Fe5NiAl6 (space group Cmmm)
functional: PBEsol+SOC
DOS within ~0.4 eV of EF: 0.967 states/eV per atom
highest spin moment of any atom: 0.761 μB
magnitude of the largest atomic orbital magnetic moment: 0.043 μB

Cu2Sb-type MnAlGe (space group P4/nmm), Ga substituting for Al, 1 in 8
functional: GGA-PBEsol
DOS within ~0.4 eV of EF: 0.552 states/eV per atom
spin polarization near the Fermi level: -40.50 %
total magnetic moment per cell: 14.09 μB
highest spin moment of any atom: 1.773 μB

Ba₃Mg₂Al₇ (space group R3̄m)
functional: r2SCAN+SOC
DOS within ~0.4 eV of EF: 0.431 states/eV per atom

Li₄SSe (101) surface (space group P4/mmm), 6.7 Å thick film
functional: GGA-PBEsol
surface formation energy: 0.35 J m-2

Ir₄PtAl₅ (110) surface (space group P4/mmm), 6.2 Å thick film
functional: DFT-LDA
WF: 5.08 eV

ScZr₂N₃ (space group P3̄m1)
functional: GGA-PBEsol
second-order elastic constant C33: 446.0 GPa
second-order elastic constant C44: 185.0 GPa
νH: 0.223
polycrystalline longitudinal elastic wave velocity vl: 8.583 km s⁻¹
transverse sound velocity vt of the polycrystalline aggregate: 5.124 km s⁻¹
elastic Debye temperature θD: 746.5 K

Hf₂IrPd (001) surface (space group Cmcm), 8.6 Å thick film
functional: r2SCAN meta-GGA
surface formation energy: 1.92 J m-2

Ti₂Ta₂NbRu₅ (101) surface (space group P4/mmm), 12.0 Å thick film
functional: r2SCAN+SOC
surface formation energy: 2.92 J m-2

Mn3Co5Ni2 (space group P4/mmm), (110) surface, 5.2 Å film
functional: BEEF-vdW
remark: not the ground state; doubtful: it includes the strain energy of another functional's geometry
surface formation energy: 1.96 J m-2

YInSe₃ (010) surface (space group P2₁/m), 4.1 Å thick film
functional: HSE06 hybrid DFT
average nearest-neighbour interatomic distance: 2.665 Å
height difference between the highest and lowest nuclei in the film: 3.103 Å
shortest interatomic distance d_min: 2.562 Å

TaMn2Ge (space group P4/mmm), Hf substituting for Ta, 1 in 8
functional: SevenNet-l3i5 (machine-learned potential)
remark: doubtful: it relaxed to a cell whose proportions differ from the given one's by over 8%
substitution energy: -0.28 eV

ZrFeRhGa (110) surface (space group F4̄3m), 6.5 Å thick film
functional: MACE-MPA-0 (machine-learned potential)
surface formation energy: 1.64 J m-2

NiPd4Ag3 (space group Fmmm)
functional: r2SCAN meta-GGA
calculated energy gap: 0.00 eV

InAl₃N₄ (space group R3m)
functional: SCAN
calculated energy gap: 1.74 eV

Ti3Se4 (space group C2/m), (010) surface, 8.7 Å film
functional: r2SCAN meta-GGA
average nearest-neighbour interatomic distance: 2.482 Å
height difference between the highest and lowest nuclei in the film: 7.865 Å
shortest interatomic distance d_min: 2.392 Å

B₂NP (space group R3m), point defect Va_B⁰ (site 1 of 4), simulation box of 32 atoms
functional: r2SCAN meta-GGA
largest atomic shift in the host crystal: 0.270 Å